Simulation summary

Crystal; Space group; System; measured; Functional; Remark; Result
YGaO3; R3c; -; -; LDA; -; "transverse speed of sound in a polycrystal 3.420 km/s; elastic Debye temperature 512.2 K"
ordered Ta0.75Nb0.25S2; P-3m1; free-standing 2D crystal, 1-layer-thick film; -; rVV10; doubtful; density of states within about 0.2 eV of the Fermi level 0.504 states/eV per atom
Na2TaNbO6; C2; -; -; LDA; doubtful; mean electron effective mass 2.22 m_e
zincblende GaAs; -; (110)-oriented surface, 18.3 Å thick; surface energy 0.76 J/m² ((110) face, fracture surface energy); PBE+D3(BJ); doubtful: it includes the strain energy of another functional's geometry; surface energy 0.80 J/m2
Al8Sb3As3Bi2; Fmm2; -; -; GGA-PBE; -; "hole mass (harmonic mean over directions) 0.118 m_e; energy of mixing from Al4Sb3Bi and Al4As3Bi in the P-4m2 structure 16.27 meV/atom"
MoReS4; Pmmn; free-standing 2D crystal, thickness of 2 layers; -; rev-vdW-DF2; -; work function 4.42 eV
Ca2CuO3; Immm; (001)-oriented surface, 12.0 Å thick; -; LDA+U; -; work function 3.27 eV
NiAs2; -; (001) film, about 9 Å thick; -; GGA-PBE; -; density of states within about 0.2 eV of the Fermi level 0.487 states/eV per atom
4H-ZnS; P63mc; (11-20) surface, 3.8 Å film; -; MACE-MPA-0 (machine-learned potential); -; surface energy 0.31 J/m2
ordered Sn0.5Ge0.5Te; P4/mmm; (110)-oriented surface, 6.1 Å thick; -; GGA-PBEsol; -; computed smallest direct gap 0.472 eV
Li3Au; Fm-3m; Mg incorporated on the Li sublattice (next to 8 Li), site fraction 1/24; -; GGA-PBEsol; doubtful; substitution energy -0.07 eV
ZrB12; Fm-3m; (001)-oriented surface, 7.4 Å thick; -; GGA-PBE; -; density of states within about 0.2 eV of the Fermi level 0.224 states/eV per atom
bcc Fe; -; (111)-oriented surface, 6.5 Å thick; Fe (Im-3m): mean surface energy 2 J/m² (rounded value); LDA; doubtful: it includes the strain energy of another functional's geometry; surface energy 3.70 J/m2
Nb2Mo2SeS5; Pm; -; -; PET-OMat-S (machine-learned potential); -; bulk modulus 80 GPa
GeSb2Se4; -; As incorporated on the Se sublattice (next to 3 Sb) in a sheet, biaxial strain ε_∥ = +2.4%, As doping level 25%; -; r²SCAN; doubtful; work function 5.91 eV
Hf5Ga3; P6_3/mcm; neutral Ga self-interstitial, 32-atom cell, Ga-rich growth conditions; -; MS2; doubtful: it includes the strain energy of another functional's geometry; formation energy 0.05 eV
ordered GeS0.5Se0.5; P2_1/m; free-standing 2D crystal, 1-layer-thick film; -; WC; -; mean electron effective mass 0.26 m_e
GeSi2C2Sn; Cm; (010)-oriented surface, 3.5 Å thick; -; GGA-PBE; -; surface energy 0.74 J/m2
monoclinic InSe; C2/m; free-standing 2D crystal, thickness of 3 layers; -; LDA; -; ionization energy 5.53 eV
LiNbO3-type LiTaO3; -; (11-20)-oriented surface, 5.2 Å thick; -; HSE; -; ionization energy 7.37 eV
ordered Ge0.5Sn0.5O2; Cmmm; (010)-oriented surface, 13.3 Å thick; -; LDA; -; electron affinity 6.99 eV
KAgSb2S4; C2; (100)-oriented surface, 13.6 Å thick; -; PBE+D4; -; ionization energy 4.91 eV
ZnSiN2; R3m; -; -; GGA-PBE; -; "hole mass (harmonic mean over directions) 0.532 m_e; shear modulus (Hill average) 90.27 GPa; Young's modulus (Hill average) 229.6 GPa; elastic constant C11 313.4 GPa; elastic constant C12 109.8 GPa"
rutile SnO2; P42/mnm; -; band gap 3.5 eV (n-type electrode); HSE06@PBE; -; computed band gap 2.48 eV
ordered Ta0.5Nb0.5N; Pmm2; (010)-oriented surface, 4.4 Å thick; -; r²SCAN; -; work function 4.07 eV
rutile MoO2; -; (100)-oriented surface, 11.7 Å thick; -; LDA; doubtful: it includes the strain energy of another functional's geometry; surface energy 1.68 J/m2
MgZn2S3; Cm; neutral S vacancy (site 1 of 6), 36-atom host supercell; -; HSE06@PBE; -; "computed widest gap near the Fermi level 2.431 eV; computed gap between filled and empty levels 2.431 eV"
HfSn2SSe5; Cm; free-standing 2D crystal, thickness of 2 layers; -; PET-OMat-S+D3(BJ) (machine-learned potential); -; cleavage energy 0.37 J/m2
PtPdGe2; Pmc2_1; (010)-oriented surface, 12.5 Å thick; -; WC; -; density of states within about 0.2 eV of the Fermi level 0.495 states/eV per atom
FePtPdNi; Pmmm; -; -; PET-OMat-S (machine-learned potential); -; bulk modulus 141 GPa
In2Al8P5SbAs4; Cm; -; -; GGA-PBE; -; computed band gap 0.85 eV
4H-SiC; P6_3mc; Ga incorporated on the Si sublattice (site 2 of 2), site fraction 1/16; -; r²SCAN; -; substitution energy 2.62 eV